Computed values

At the the Bethe-Salpeter equation for an X-ray absorption spectrum (on r²SCAN's bands) level, ClO3F (R3m) shows a cross-section at the first peak of the O K edge by the Bethe-Salpeter equation of 2.650 Mb. At the the Bethe-Salpeter equation for an X-ray absorption spectrum (on r²SCAN's bands) level, H2OF3 (P2) shows a cross-section at the first peak of the O K edge by the Bethe-Salpeter equation of 7.074 Mb.